Simulation summary

We ran LAK on r2SCAN geometries on an O atom (neighbours Ga at 1.87 Å (which has 4 O), Zn at 1.89 Å (4 O), Zn at 1.96 Å (4 O); 2.54 Å from the defect) at an O vacancy (charge 0; the missing O was bonded to 1 In and 3 Zn; nearest metals In at 1.6 Å, Zn at 1.8 Å, Zn at 2.2 Å, Zn at 2.6 Å and In at 3.2 Å) in amorphous InGaZnO4 (remark: such values missed their lab check; a learned potential made the glass) and found that its electric quadrupole coupling constant C_Q of the O-17 nucleus is -4.10 MHz and its quadrupole asymmetry parameter η is 0.69. When the complex formed by carbon incorporated on the nitrogen sublattice and carbon incorporated on the silicon sublattice in beta-Si3N4 [#176] (charge +2, spin 1/2, on the N site with 3 Si at a mean 1.73 Å, about Cs symmetry, nucleus: C with 1 N at 1.44 Å, 1 C at 1.47 Å and 1 Si at 1.95 Å, part of the defect and with the most spin) is calculated with r2SCAN on HSE06 geometries (remark: in a test radical the isotropic part was over 25% off the all-electron value), the carbon-13 contact hyperfine coupling is 179 MHz and the dipolar part of the ¹³C hyperfine interaction, (A∥ − A_iso)/2 is 81.6 MHz. We ran ωB97X-D3(BJ) on gaseous InBr2I⁺ (doublet, cation of: dibromoiodoindium) and found that its highest Hirshfeld spin population among the bromine atoms is 0.33 and its Hirshfeld atomic spin population of iodine is 0.67. We ran a collision-limit estimate on PBE0-D3(BJ) on the gas-phase reaction [InH2Me]2 → 2 InH2Me (remark: not checked against measurements) and found that its log10 k_∞ (s⁻¹), upper bound, 200 °C is 7.4, its log10 k_∞ (s⁻¹), upper bound, 300 °C is 9.3 and its log10 k_∞ (s⁻¹), upper bound, 400 °C is 10.7. When copper incorporated on the silicon sublattice in 3C-SiC (ground-state configuration in each charge state) is calculated with DFT (r2SCAN) (remark: not checked against measurements), the relaxation volume in charge state 0 is 3.1 Å^3, the rate of change of formation energy with (001) in-plane biaxial tensile strain at charge 0 is -59 meV/% and the strain derivative of the defect formation energy under uniaxial tension along [110], charge state 0 is -31 meV/%. We ran ωB97X-D3(BJ) on gaseous Se(NEtMe)(OH) (name: (ethylmethylamido)(hydroxo)selenium) and found that its distance between Se and N is 1.784 angstrom, its distance between Se and O is 1.819 angstrom and its θ(N–Se–O) is 105 °. When diffusion of the Si vacancy along the (103)[010] symmetric tilt grain boundary in C11b MoSi2 is calculated with DFT (r2SCAN) (remark: not checked against measurements), the migration barrier along [010] is 1.03 eV, the migration barrier along [-301] is 1.83 eV, the minimum migration barrier over directions, relative to the bulk value is 0.45 eV and the migration barrier in the easiest direction minus the bulk's, plus the segregation energy is -1.58 eV. We ran optB88-vdW//rev-vdW-DF2 on an adlayer of atomic Al on Al-terminated NiAl(100) (1.0 nm² cell) (remark: not checked against measurements; lies above a mixture of thinner and denser layers in rev-vdW-DF2) and found that its mean formation energy per adsorbate at 10.0 per nm², against Al(s) is -0.19 eV. When Lu-doped wurtzite AlN with Lu on 33.3% of cation sites ((0001) film, +3% biaxial strain, one Al32Lu16N48 SQS) is calculated with DFT (r2SCAN) (remark: not checked against measurements), the unit-cell parameter a is 3.415 angstrom and the lattice constant c is 4.949 angstrom. When the (321) twin boundary of C11b-structured WSi2 is calculated with r2SCAN + Landauer transport (remark: this method missed its lab check on pure metals' clean boundaries; sensitive to the cell, as the crystal has few channels), the resistance-area product is 27.6 fΩ m², the R̄ is 78.8 % and the G/A (Landauer) is 0.02851 ×10¹⁵ S/m². We ran hybrid DFT (HSE06) on hexagonal Nb5Ge3 (relaxed using the r2SCAN functional) and found that its ρ₀λ product along a (constant mean free path approximation) is 36.7 ×10⁻¹⁶ Ω m², its resistivity–mean free path product for transport along c, constant-λ approximation is 20.7 ×10⁻¹⁶ Ω m² and its ρλ product (constant mean free path, from the direction-averaged conductivity) is 29.2 ×10⁻¹⁶ Ω m². When the SiI3 + Cl channel of gas-phase SiClI3 dissociation is calculated with ωB97M-V//ωB97X-D3(BJ) (remark: not checked against measurements), the bond dissociation energy at 0 K is 4.36 eV. When the complex formed by fluorine incorporated on the oxygen sublattice and tin incorporated on the silicon sublattice in quartz (SiO2) [#154] (charge +1, atom: O with 1 Si at 1.63 Å and 1 Sn at 1.91 Å, 1.8 Å from the defect) is calculated with PBEsol ΔSCF on r2SCAN geometries (remark: such values missed their lab check), the O 1s core-level shift relative to the perfect crystal is 0.53 eV. When the etch step HF(g) → F (on 1 Ti) + H (on 1 O) (HF splitting its H-F bond, starting over Ti and O) on bare rutile TiO2(110) (1.15 nm² cell) is calculated with ωB97M-V//r2SCAN+rVV10 (remark: not checked against measurements; sensitive to the slab's thickness), the energy of reaction, separated reactants to product is -1.75 eV. When dissociative electron ionisation of an isolated POCl3 molecule into POCl2⁺, atomic chlorine and 2 outgoing electrons is calculated with r2SCAN-D4//ωB97X-D3(BJ) (remark: not checked against measurements), the thermodynamic threshold (T = 0 K) is 12.54 eV. We ran RPBE//rev-vdW-DF2 on the H-transfer step from adsorbed CH2 to the Mo(110) surface, CH2* → CH* + H* (remark: not checked against measurements) and found that its ΔE_r (each adsorbed species calculated separately) is -0.75 eV. When the reaction O-H* + HfCl4 → O-HfCl3* + HCl (first ligand exchange) on hydroxylated h-La2O3(0001) with 10.0 OH/nm² (1.20 nm² simulation cell) is calculated with transition-state theory on r2SCAN+rVV10 (remark: this method missed its lab check on barriers; a higher saddle may lie on the way; a lower path may exist; other bonds change too; the saddle may be that of another motion), the log10[k(100 °C)/s⁻¹], starting from the adsorbed state is -13.8, the log10[k(200 °C)/s⁻¹], starting from the adsorbed state is -8.2, the log10[k(300 °C)/s⁻¹], starting from the adsorbed state is -4.5 and the log10[k(400 °C)/s⁻¹], starting from the adsorbed state is -1.9. We ran ωB97M-V//ωB97X-D3(BJ) on gaseous CI (name: iodomethylidyne radical) and found that its weight of C-centered 2p orbitals in the vertical-ionization hole orbital is 74 %, its weight of I-centered 5p orbitals in the vertical-ionization hole orbital is 23 % and its r_rms (ionized orbital, vertical ionization) is 1.5 angstrom. When water attack on cluster-modeled SiO2 (SiF3-OSi(OH)3) with Si-O bond rupture in aqueous solution (extra explicit H2O: 3, medium: pure water, mechanism: associative) is calculated with r2SCAN-D4/SMD//B3LYP-D4 (remark: this method missed its lab check), the ΔG(separated reactants → reactant complex) at 25 °C is 2.3 kJ mol⁻¹, the free energy of the Si–O bond-forming transition state TS1 relative to the isolated reactants at 25 °C is 15.3 kJ mol⁻¹, the ΔG for forming the first intermediate, an adduct, from the separate reactants at 25 °C is 2.0 kJ mol⁻¹, the relative free energy at 25 °C of the adduct formed as the second intermediate, with the sum of the isolated reactants set to zero is -1.9 kJ mol⁻¹, the ΔG(separated reactants → H-transfer TS3) at 25 °C is 17.8 kJ mol⁻¹ and the ΔG(separated reactants → adduct IM3) at 25 °C is 18.5 kJ mol⁻¹. When N_O in amorphous In-Zn oxide (In:Zn = 5:1) (parent site O, CN = 3: Zn (1.90 Å), In (2.09 Å), In (2.22 Å)) is calculated with DFT (r2SCAN) (remark: a learned potential made the glass; not checked against measurements, and a related check on crystals missed; one site in one model), the reaction energy E_r for occupying the vacant O site from ½N2 (charge state going from 0 to -1, electron chemical potential at the CBM, negative if downhill) is 0.59 eV and the reaction energy E_r for occupying the vacant O site from ½N2 (charge state going from +2 to -1, electron chemical potential at the CBM, negative if downhill) is 3.63 eV. When the gas-phase reaction YCl2(OiPr) → YCl2 + OiPr is calculated with r2SCAN-D4//PBE0-D3(BJ) (remark: not checked against measurements), the bond dissociation energy at 298 K (as an enthalpy) is 477.3 kJ mol⁻¹. We ran r2SCAN+rVV10//rev-vdW-DF2 on the reaction 9 Mo(s) + SiH(CH3)3(g) → Mo3Si(s) + 3 Mo2C(s) + 5 H2(g) (remark: not checked against measurements) and found that its electronic energy change of the reaction, ΔE is -0.13 eV, its reaction free energy ΔG(T = 200 °C, p_i = 1 bar for each gas) is -3.01 eV, its reaction free energy ΔG(T = 300 °C, p_i = 1 bar for each gas) is -3.42 eV and its reaction free energy ΔG(T = 400 °C, p_i = 1 bar for each gas) is -3.84 eV. We ran r2SCAN on r2SCAN+rVV10 geometries on a (0001) slab in vacuum with 6 cation layers cleaved from bulk wurtzite AlN (space group P6_3mc) (2×2 slab, F⁻ on the positive side and H⁺ on the negative side, each at a coverage of 2 per 33 Å²) (remark: not checked against measurements; sensitive to the arrangement of H) and found that its electron potential energy in vacuum outside the positive polar surface minus that outside the negative one is 0.48 eV. We ran r2SCAN molecular dynamics on one impact of a neutral 25 eV Cl atom on bare (110) face of W (incident at 90° to the surface plane, undeflected path 0.87 and 0.84 Å from W atoms at the top and 2.1 Å below it, respectively, target temperature 0 K, depth increasing inward from the highest host atom) (remark: one trajectory, not a mean) and found that its potential energy gain after 31.5 fs is 2.31 eV, its potential energy gain after 38.7 fs is 2.11 eV, its potential energy gain after 45.4 fs is -0.45 eV, its potential energy gain after 51.7 fs is 1.10 eV, its potential energy gain after 58.2 fs is 2.95 eV and its potential energy gain after 64.8 fs is 3.81 eV.